DFT results

[r²SCAN+rVV10] H₂ on freestanding 1L-WS₂, non-dissociative adsorption, θ = 0.72 nm⁻²: shortest nonbonded distance from adsorbate H to surface S = 3.39 Å, largest change in H-H bond length on adsorption = 0.002 Å